DFT results

With r2SCAN+rVV10, we obtain for a Hf atom (in C8H25HfN4; bonded to 4 N, and to O and N of the surface) of reacted Hf(NMe2)4 (turned into C8H25HfN4 (with H from the slab, on N and O)) on monoclinic HfO2(001) after amination, with bridge-bonded NH2 at 3.8 nm⁻² and bridge-bonded OH at 3.8 nm⁻² (coverage 0.95 per nm²) (remark: the surface is metastable, as it has a lower form; other products may be lower) a shortest Hf-N bond distance of 2.08 Å, a length of the longest hafnium–nitrogen bond of 2.43 Å, a hafnium–oxygen bond distance to the surface of 2.27 Å, a hafnium–nitrogen bond distance to the surface of 2.29 Å and a height above the topmost non-hydrogen atom of the adsorbate-free surface of 1.9 Å.

Calculations on a Hf atom (in C8H24HfN4; bonded to 4 N, and to Cl of the surface) of reacted Hf(NMe2)4 (turned into C8H24ClHfN4 (with Cl from the slab, on Ge)) on Ge(100)-(2×1) with two Cl atoms per dimer, one at each end (coverage 0.78 per nm²) with r2SCAN+rVV10 (remark: other products may be lower) yield a shortest Hf-N bond distance of 1.99 Å, a length of the longest hafnium–nitrogen bond of 2.46 Å, a hafnium–chlorine bond distance to the surface of 2.56 Å and a height above the topmost non-hydrogen atom of the adsorbate-free surface of 1.9 Å.